At the r2SCAN+rVV10 level, an isolated Nb adatom on Nb(110) (remark: functionals disagree on its spin) shows a nearest Nb neighbor distance in the transition-state geometry of the most favorable hop of 2.47 Å, an adatom height at the transition state of the easiest hop, relative to the clean surface's outermost atom of 1.86 Å, a Bader partial charge at the lowest-barrier hop's transition state of -0.05 e and an abs(ms) of the adatom from Hirshfeld partitioning, saddle point of the lowest-barrier hop of 1.23 μB.
At the r2SCAN+rVV10 level, a single Mo adatom on two layers of pseudomorphic Nb on Mo(110) (remark: the added element's arrangement is assumed) shows a nearest Nb neighbor distance in the transition-state geometry of the most favorable hop of 2.39 Å, an adatom height at the transition state of the easiest hop, relative to the clean surface's outermost atom of 1.80 Å, a Bader partial charge at the lowest-barrier hop's transition state of -0.38 e and an abs(ms) of the adatom from Hirshfeld partitioning, saddle point of the lowest-barrier hop of 0.60 μB.